Calculations on TlKMg₂Cs₂Te₄ (space group No. 8) with PET-OMAD-S (machine-learned potential) (remark: doubtful: the cell and its end members may not have kept one structure) yield an energy of mixing ΔE_mix (reference states: CsMgTlTe₂ and CsMgKTe₂, both in space group C2/m) of 6.334 meV per atom.